First-principles data

formula	symmetry	theory	enthalpy of formation [eV atom⁻¹]
cubic Ti$_{2}$IrPd	Fm-3m	r²SCAN	-0.72
triclinic C$_{11}$H$_{14}$ClN$_{3}$O$_{2}$S	P-1	r2SCAN+rVV10	-0.26
monoclinic MgPd$_{6}$In$_{3}$	P2$_{1}$/m	r²SCAN	-0.58
rhombohedral TiP$_{3}$TeO$_{12}$	R3c	r²SCAN	-2.20
tetragonal Ca$_{2}$YTaO$_{6}$	I4/m	r²SCAN	-3.39
monoclinic C$_{9}$H$_{14}$O$_{5}$	P2$_{1}$	r2SCAN+rVV10	-0.43
hexagonal SrIr$_{2}$Al$_{9}$	P6/mmm	r²SCAN	-0.59
triclinic LiPbP$_{3}$O$_{9}$	P-1	r²SCAN	-2.28
Y2ScRhPd2Sn3	Amm2	r²SCAN	-0.96
monoclinic SrPtAl$_{11}$	C2/m	r²SCAN	-0.25
monoclinic HgAl$_{2}$Cl$_{8}$	C2/c	r2SCAN+rVV10	-1.55
Ir2NiGa	P4/mmm	r²SCAN	-0.23
monoclinic Na$_{2}$InPuBr$_{8}$	P2/m	r2SCAN+U	-1.57
K3PaTe8	I-42m	r2SCAN+rVV10	-0.79
monoclinic Tl$_{4}$SBrF	P2$_{1}$/m	r2SCAN+rVV10	-0.95
monoclinic Rb$_{3}$YU$_{2}$Se$_{6}$	C2/m	r2SCAN+rVV10	-1.75